First-principles data

K3BP2 (space group C2/c)
functional: r²SCAN+rVV10
density: 1.86 g cm⁻³
energy relative to competing phases: -90 meV atom⁻¹
E<sub>coh</sub> per atom: 3.24 eV/atom
measured: K3BP2 (monoclinic): density 1.802 g/cm³ (single crystal, X-ray density)

Er<sub>2</sub>RhPt (space group #123)
functional: GGA-PBE
density: 13.02 g cm⁻³
energy relative to competing phases: 35 meV atom⁻¹
density of states at the Fermi energy: 0.50 per eV per atom

CaC2-type YC<sub>2</sub>
functional: GGA-PBE
density: 4.48 g cm⁻³
E<sub>coh</sub> per atom: 6.85 eV/atom
density of states at the Fermi energy: 0.26 per eV per atom
measured: density 4.53 g/cm³ (tetragonal), cohesive energy 6.81 eV per atom (tetragonal, atomization energy from thermochemical data at 298 K)

AgHg<sub>2</sub>AuO<sub>4</sub> (space group #2)
functional: vdW-DF3-opt2
density: 10.28 g cm⁻³
energy relative to competing phases: 30 meV atom⁻¹

LiNiAl<sub>2</sub> (space group #63)
functional: r²SCAN
density: 3.38 g cm⁻³
energy relative to competing phases: 174 meV atom⁻¹
E<sub>coh</sub> per atom: 3.66 eV/atom
density of states at the Fermi energy: 0.35 per eV per atom

V<sub>2</sub>Os<sub>3</sub>Si (space group #139)
functional: r²SCAN
density: 14.64 g cm⁻³
energy relative to competing phases: 5 meV atom⁻¹
E<sub>coh</sub> per atom: 6.79 eV/atom
density of states at the Fermi energy: 0.45 per eV per atom

NaP (space group #20)
functional: r²SCAN
density: 1.85 g cm⁻³
energy relative to competing phases: 62 meV atom⁻¹
E<sub>coh</sub> per atom: 2.68 eV/atom

Ni3Bi2Se2 (space group R-3m)
functional: r²SCAN+rVV10
density: 9.58 g cm⁻³
energy relative to competing phases: 76 meV atom⁻¹
E<sub>coh</sub> per atom: 3.78 eV/atom
density of states at the Fermi energy: 0.42 per eV per atom
measured: Ni3Bi2Se2 (Bi2Ni3S2 type (parkerite), C2/m): density 9.21 g/cm³ (single crystal, X-ray density, X-ray diffraction)

CsSrCl3 (space group Pnma)
functional: r²SCAN+rVV10
density: 3.13 g cm⁻³
energy relative to competing phases: 18 meV atom⁻¹
E<sub>coh</sub> per atom: 4.03 eV/atom

FeGaF6 (space group R-3, No. 148)
functional: r²SCAN
density: 4.12 g cm⁻³
energy relative to competing phases: 13 meV atom⁻¹
E<sub>coh</sub> per atom: 4.35 eV/atom

Lu<sub>3</sub>Ir<sub>2</sub>Ge<sub>3</sub> (space group #63)
functional: r²SCAN
density: 12.29 g cm⁻³
energy relative to competing phases: 2 meV atom⁻¹
E<sub>coh</sub> per atom: 5.84 eV/atom
density of states at the Fermi energy: 0.35 per eV per atom

L21 ScNi<sub>2</sub>Ga
functional: GGA-PBE
density: 6.96 g cm⁻³
E<sub>coh</sub> per atom: 4.63 eV/atom
density of states at the Fermi energy: 0.61 per eV per atom

BaCr<sub>2</sub>F<sub>7</sub> (space group #74)
functional: GGA-PBE
density: 3.72 g cm⁻³
E<sub>coh</sub> per atom: 4.73 eV/atom
density of states at the Fermi energy: 0.28 per eV per atom

Li<sub>6</sub>NiN<sub>3</sub> (space group #8)
functional: r²SCAN
density: 2.51 g cm⁻³
E<sub>coh</sub> per atom: 3.16 eV/atom

Gd<sub>2</sub>Be<sub>2</sub>O<sub>5</sub> (space group #15)
functional: GGA-PBE
density: 7.08 g cm⁻³
energy relative to competing phases: 78 meV atom⁻¹
E<sub>coh</sub> per atom: 6.44 eV/atom

Ag<sub>2</sub>Se (space group #221)
functional: GGA-PBE
density: 2.02 g cm⁻³
energy relative to competing phases: 330 meV atom⁻¹
E<sub>coh</sub> per atom: 2.32 eV/atom
measured: Ag2Se (P212121): density 8 g/cm³, cohesive energy 2.91 eV per atom (heats of formation)

RbMn<sub>2</sub>AlO<sub>6</sub> (space group #12)
functional: r²SCAN+rVV10
density: 3.81 g cm⁻³
energy relative to competing phases: 6 meV atom⁻¹
E<sub>coh</sub> per atom: 5.29 eV/atom

Li<sub>4</sub>BO<sub>2</sub>I<sub>3</sub> (space group #5)
functional: GGA-PBE
density: 2.95 g cm⁻³
energy relative to competing phases: 52 meV atom⁻¹
E<sub>coh</sub> per atom: 3.93 eV/atom

CsCo<sub>2</sub>Se<sub>2</sub> (space group #139)
functional: r²SCAN
density: 5.81 g cm⁻³

KLuO<sub>2</sub> (space group #166)
functional: GGA-PBE
density: 6.52 g cm⁻³
energy relative to competing phases: -147 meV atom⁻¹
E<sub>coh</sub> per atom: 5.55 eV/atom

Fe<sub>3</sub>Cr<sub>2</sub>O<sub>6</sub> (space group #2)
functional: r²SCAN+U
density: 5.34 g cm⁻³
energy relative to competing phases: 99 meV atom⁻¹

CuU<sub>2</sub>AsN<sub>2</sub> (space group #194)
functional: r²SCAN
density: 10.53 g cm⁻³
energy relative to competing phases: 175 meV atom⁻¹
E<sub>coh</sub> per atom: 5.68 eV/atom
density of states at the Fermi energy: 0.49 per eV per atom

scheelite-type RbOsO4
functional: r²SCAN
density: 4.98 g cm⁻³

TiV<sub>2</sub>O<sub>7</sub> (space group #11)
functional: r²SCAN+rVV10
density: 3.12 g cm⁻³
energy relative to competing phases: 70 meV atom⁻¹
E<sub>coh</sub> per atom: 6.17 eV/atom